First-principles data

With HSE06 band edges on the r2SCAN+rVV10 line-up, we obtain for a short-circuited W(110)/HfO2(001)/W(110) capacitor with a polar Pca2_1 film (8 cation planes thick, bcc W strained to fit the film, abrupt single-domain model, polarization counted from cubic fluorite, with 1/2 N added for each outermost cation at its top interface, polarized away from the top interface) (remark: this method missed its lab check) an electron Schottky barrier height with polarization pointing away from the interface of 2.39 eV, an electron Schottky barrier height with polarization pointing toward the interface of 2.79 eV, a φBp at the interface where P points from the electrode into the film of 3.76 eV and a hole barrier height for polarization directed toward the interface of 3.37 eV. With HSE06 band edges on the r2SCAN+rVV10 line-up, we obtain for a short-circuited metal-insulator-metal stack (metal: Mo(110), insulator: wurtzite Al0.67Sc0.33N(0001)) (8 cation planes thick, ordered alloy with zigzag chains of the rarer cation, bcc Mo strained to fit the film, abrupt single-domain model, with Sc in place of all the outermost cations at its top interface, polarized away from the top interface) (remark: this method missed its lab check; carriers spilled into the film in r2SCAN+rVV10, so barriers and fields reflect a pinned band edge, not the interface) an electron Schottky barrier height with polarization pointing away from the interface of -0.13 eV, an electron Schottky barrier height with polarization pointing toward the interface of 1.94 eV, a φBp at the interface where P points from the electrode into the film of 4.53 eV and a hole barrier height for polarization directed toward the interface of 2.45 eV. Calculations on a short-circuited RuO2(100)/Hf0.5Zr0.5O2(001)/RuO2(100) capacitor with a polar Pca2_1 film and O-terminated electrodes (8 cation planes thick, ordered alloy, rutile RuO2 strained to fit the film, abrupt single-domain model, polarization counted from cubic fluorite, with 1/2 O added and 1/2 H added for each outermost cation at its top interface, polarized away from the top interface) with HSE06 band edges on the r2SCAN+rVV10 line-up (remark: this method missed its lab check; sensitive to spin; the film became distorted at an interface) yield an electron Schottky barrier height with polarization pointing away from the interface of 4.28 eV, an electron Schottky barrier height with polarization pointing toward the interface of 2.62 eV, a φBp at the interface where P points from the electrode into the film of 1.48 eV and a hole barrier height for polarization directed toward the interface of 3.15 eV. Calculations on a short-circuited Ru(0001)/ZrO2(111)/Ru(0001) capacitor with a polar Pca2_1 film (6 cation planes thick, hcp Ru strained to fit the film, abrupt single-domain model, polarization counted from cubic fluorite, with 1 O removed for each outermost cation at its top interface, polarized toward the top interface) with HSE06 band edges on the r2SCAN+rVV10 line-up (remark: this method missed its lab check) yield an electron Schottky barrier height with polarization pointing away from the interface of 1.93 eV, an electron Schottky barrier height with polarization pointing toward the interface of 1.60 eV, a φBp at the interface where P points from the electrode into the film of 3.58 eV and a hole barrier height for polarization directed toward the interface of 3.90 eV.